Ag<sub>3</sub>Mg [No. 12], neutral silver vacancy (V<sub>Ag</sub>) (site 1 of 3), supercell size: 32 atoms, chemical potential limit: Ag-rich / r2SCAN+SOC (remark: doubtful: it includes the strain energy of another functional's geometry) / E<sub>f</sub>: 0.9 eV
MnPd2O6 [P-31m] / PBEsol+DMFT / long-time d-shell moment in the paramagnet (maximum over sites): 2.943 μ_B / instantaneous d-shell moment (maximum over sites): 3.141 μ_B
NiTaO4 [I41md], (100) surface, 9.8 Å film / SOGGA / magnetic moment: 0.1 Bohr magnetons per atom
YScZn6 [P4/mmm], Cu substituting for Zn (next to 8 Zn), 1 in 24 / DFT (r2SCAN) / D(E) averaged from about 0.4 eV below to about 0.4 eV above E<sub>F</sub>: 0.270 states/eV per atom
K9Ba9Sb8Te [R3m], far pair / hybrid DFT (HSE06) (remark: doubtful: the k-mesh, or the interpolation on it, may be too coarse) / calculated largest energy gap near the Fermi level: 1.014 eV
Co4Pt5 [I4/mmm], Fe substituting for Pt (next to 8 Co and 4 Pt), 1 in 15 / DFT (r2SCAN) / length of lattice vector a: 8.077 Å / lattice parameter c: 3.710 Å / average distance from the dopant site to its 12 nearest neighbors: 2.640 Å / volume change per atom: -1.136 %
Ca<sub>4</sub>PoTe<sub>3</sub> [No. 221] / hybrid DFT (HSE06) / density: 4.716 g/cm3 / mean nearest-neighbour distance: 3.211 Å / length of lattice vector a: 6.422 Å / mean Po–neighbor distance (6 nearest neighbors): 3.211 Å / mean Te–neighbor distance (6 nearest neighbors): 3.211 Å
Mn2VS4 [C2/m] / DFT (r2SCAN) / length of lattice vector a: 12.56 Å / lattice parameter b: 3.600 Å / lattice parameter c: 6.159 Å / density: 3.864 g/cm3 / mean nearest-neighbour distance: 2.424 Å / β (conventional cell): 116.8 degrees
IrSc<sub>3</sub>Y<sub>3</sub>Te<sub>2</sub> [No. 157], neutral scandium vacancy (V<sub>Sc</sub>), supercell size: 27 atoms / hybrid DFT (HSE06) / D(E) averaged from about 0.4 eV below to about 0.4 eV above E<sub>F</sub>: 0.610 states/eV per atom
In<sub>3</sub>SeF<sub>7</sub>, 2D sheet / DFT (r2SCAN) / length of lattice vector a: 6.845 Å / thickness t measured between outermost atomic centres: 2.875 Å
Ni<sub>3</sub>PtFe<sub>3</sub>Mn [No. 44] / DFT (r2SCAN) / D(E) averaged from about 0.2 eV below to about 0.2 eV above E<sub>F</sub>: 0.598 states/eV per atom / spin polarization near E<sub>F</sub>: -54.10 % / maximum site-projected spin moment: 3.699 μ_B
Mg3CdSn2O8 [Imm2], neutral O vacancy (next to 1 Cd, 1 Mg and 2 Sn), 28-atom cell, from the pure elements / LAK (remark: doubtful: it includes the strain energy of another functional's geometry) / E<sub>f</sub>: 4.3 eV
NaCl-type InTe / hybrid DFT (HSE06) (remark: doubtful: the k-mesh, or the interpolation on it, may be too coarse) / D(E) averaged from about 0.4 eV below to about 0.4 eV above E<sub>F</sub>: 0.418 states/eV per atom
Ir<sub>2</sub>Ta<sub>2</sub>La [No. 139], nickel replacing iridium (Ni<sub>Ir</sub>), 25% Ni substitution / DFT (r2SCAN) / D(E) averaged from about 0.4 eV below to about 0.4 eV above E<sub>F</sub>: 0.691 states/eV per atom
AlB2N3 [Pm], S substituting for N (site 4 of 6), 1 in 36 / r2SCAN+D3(BJ)-ATM (remark: doubtful: the cell isn't fully relaxed) / ΔE<sub>sub</sub>: 4.7 eV
BiInS [No. 12], 2D sheet, 1 ML / optB88-vdW / EA: 3.7 eV